Compound, System, Theory, Remark, Result
"amorphous multicomponent oxide with In, Ga and Zn cations in a mole ratio of 1:1:4", "In atom (neighbours O at 2.08, 2.13 and 2.14 Å; nearest metal Zn at 2.78 Å; 2.48 Å from the defect) with the most spin in its sphere at an O vacancy holding one H (charge 0; as H on metal; the missing O was bonded to 1 In and 2 Zn; nearest metals Zn at 1.6 Å, In at 2.1 Å, In at 2.5 Å, Ga at 3.0 Å and Zn at 3.0 Å)", LAK on r²SCAN geometries, a learned potential made the glass; this form is never the stable one in HSE06, s-orbital spin population in the atom's PAW sphere 0.230 electrons; p-projected spin density integrated over the atomic PAW sphere 0.114 electrons; n_d↑ − n_d↓ in the atom's PAW sphere -0.013 electrons
amorphous In-Ga oxide (In:Ga = 1:2), "In atom (neighbours O at 2.10, 2.11, 2.12, 2.13, 2.21 and 2.40 Å; nearest metal Ga at 3.13 Å; 4.81 Å from the defect) at an O vacancy (charge +1; the missing O was bonded to 1 In and 2 Ga; nearest metals Ga at 1.6 Å, In at 1.8 Å, Ga at 2.6 Å, Ga at 3.3 Å and In at 3.4 Å)", HSE06 on r²SCAN geometries, a learned potential made the glass; this form is never the stable one in HSE06, s-orbital spin population in the atom's PAW sphere 0.002 electrons; p-projected spin density integrated over the atomic PAW sphere 0.002 electrons; n_d↑ − n_d↓ in the atom's PAW sphere 0.001 electrons
amorphous In-Zn oxide (In:Zn = 1:5), "O atom (neighbours Zn at 2.00 Å (which has 4 O), Zn at 2.00 Å (4 O), Zn at 2.06 Å (4 O), Zn at 2.08 Å (3 O), Zn at 2.20 Å (4 O); 4.05 Å from the defect) at an O vacancy holding one H (charge 0; as H on metal; the missing O was bonded to 1 In and 3 Zn; nearest metals Zn at 1.7 Å, Zn at 2.0 Å, Zn at 2.2 Å, In at 2.7 Å and Zn at 3.2 Å)", r2SCAN, a learned potential made the glass, s-orbital spin population in the atom's PAW sphere 0.005 electrons; p-projected spin density integrated over the atomic PAW sphere 0.083 electrons
"amorphous multicomponent oxide with In, Ga and Zn cations in a mole ratio of 1:4:1", "H atom (neighbours Ga at 1.57 Å (which has 3 O); nearest O at 2.39 and 2.70 Å) at an O vacancy holding one H (charge 0; as H on metal; the missing O was bonded to 3 Ga; nearest metals Ga at 1.8 Å, Ga at 2.1 Å, Ga at 2.3 Å, Zn at 2.8 Å and Ga at 3.1 Å)", LAK on r²SCAN geometries, a learned potential made the glass; this form is never the stable one in HSE06, s-orbital spin population in the atom's PAW sphere 0.001 electrons
"amorphous multicomponent oxide with In, Ga and Zn cations in a mole ratio of 2:1:2", "Zn atom (neighbours O at 1.91, 1.99 and 1.99 Å; H at 1.76 Å; nearest metal In at 2.93 Å; 1.76 Å from the defect) at an O vacancy with one H 3.3 Å away (charge 0; as H on metal; the missing O was bonded to 1 In, 1 Ga and 1 Zn; the metals nearest to the vacant site are In at 1.7 Å, Zn at 2.1 Å, In at 2.2 Å, Ga at 3.4 Å and In at 3.5 Å)", HSE06 on r²SCAN geometries, a learned potential made the glass; this form is never the stable one in HSE06, s-orbital spin population in the atom's PAW sphere -0.002 electrons; p-projected spin density integrated over the atomic PAW sphere 0.001 electrons; n_d↑ − n_d↓ in the atom's PAW sphere 0.007 electrons
low-density a-InGaZnO4 (ρ = 5.24 g/cm³), "O atom (neighbours Zn at 2.06 Å (which has 4 O), Ga at 2.09 Å (5 O), In at 2.15 Å (3 O), In at 2.19 Å (5 O); 4.33 Å from the defect) at an O vacancy holding one H (charge 0; as H on metal; the missing O was bonded to 2 In and 1 Ga; nearest metals Ga at 1.9 Å, In at 2.3 Å, In at 2.4 Å, In at 2.9 Å and Ga at 3.2 Å)", r2SCAN, a learned potential made the glass; this form is never the stable one in HSE06, s-orbital spin population in the atom's PAW sphere 0.011 electrons; p-projected spin density integrated over the atomic PAW sphere 0.059 electrons
"amorphous multicomponent oxide with In, Ga and Zn cations in a mole ratio of 2:3:1", "In atom (neighbours O at 2.09, 2.16 and 2.17 Å; nearest metal Zn at 3.15 Å; 2.15 Å from the defect) with the most spin in its sphere at an O vacancy with one H 3.0 Å away (charge 0; as H on metal; the missing O was bonded to 2 Ga and 1 Zn; the metals nearest to the vacant site are Zn at 2.1 Å, In at 2.1 Å, In at 2.5 Å, Ga at 3.2 Å and Ga at 3.6 Å)", r2SCAN, a learned potential made the glass; this form is never the stable one in HSE06, s-orbital spin population in the atom's PAW sphere 0.183 electrons; p-projected spin density integrated over the atomic PAW sphere 0.084 electrons; n_d↑ − n_d↓ in the atom's PAW sphere -0.004 electrons
amorphous oxide of Ga and Zn in the atomic ratio 1:5, "Zn atom (neighbours O at 1.96, 1.97 and 2.22 Å; nearest metal Zn at 2.60 Å; 2.19 Å from the defect) with the most spin in its sphere at an O vacancy holding one H (charge 0; as H on metal; the missing O was bonded to 4 Zn; nearest metals Zn at 1.9 Å, Zn at 1.9 Å, Zn at 2.2 Å, Zn at 2.7 Å and Zn at 2.9 Å)", HSE06 on r²SCAN geometries, a learned potential made the glass; it may ionize in a larger cell; this form is never the stable one in HSE06, s-orbital spin population in the atom's PAW sphere 0.082 electrons; p-projected spin density integrated over the atomic PAW sphere 0.056 electrons; n_d↑ − n_d↓ in the atom's PAW sphere 0.008 electrons